Computed values

| formula | space group | system | theory | surface energy [J/m²] |
|---|---|---|---|---|
| (101̄)-oriented F₇SrTa surface | P2₁/m | F-terminated, with 2 F beneath | DFT (r2SCAN) | 0.37 |
| (010)-oriented GaLaOSe₂ surface | Pca2₁ | Se-terminated, with Ga beneath | DFT (r2SCAN) | 0.33 |
| (201̄)-oriented H₂O₅V₂ surface | C2/m | terminated by half a layer of O, with H beneath | r2SCAN+U+rVV10 | 0.80 |
| ZrRh3B | Pm-3m | (100) surface, ending in half a plane of ZrRh over Rh2B | DFT (r2SCAN) | 2.29 |
| (101̄4)-oriented rhombohedral LaNiO₃ surface | - | O-terminated, with LaNiO beneath | DFT (r2SCAN) | 1.29 |
| (001)-oriented Mg₂O₇V₂ surface | P1̄ | O-terminated, with O, Mg and V beneath | DFT (r2SCAN) | 0.66 |
| (010)-oriented Ba₂InSe₅Sm surface | Cmc2₁ | Se-terminated, with InSe beneath | r2SCAN+rVV10 | 0.53 |
| (101̄4)-oriented C₁₈H₆Ca₃O₁₂ surface | R3̄ | terminated by O (out of CaO), with HCO (out of H₂C₄O), half a layer of C₄O₂, HC₃ (out of H₂C₄O), Ca (out of CaO) and 2 C beneath | r2SCAN+rVV10 | 0.56 |
| (001)-oriented AsBaO₆V surface | P2₁/c | O-terminated, with BaV beneath | DFT (r2SCAN) | 0.59 |
| (210)-oriented CoGeTa surface | Pnma | Ge-terminated, with Ta beneath | DFT (r2SCAN) | 2.20 |
| Sc2RuAl3 | P63/mmc | (10-11) surface, ending in half a plane of Ru over 2 Al | DFT (r2SCAN) | 1.84 |
| Bi5Ga3Cl12 | R-3c | (0001) surface, ending in Bi over 3 Cl | r2SCAN+rVV10 | 0.18 |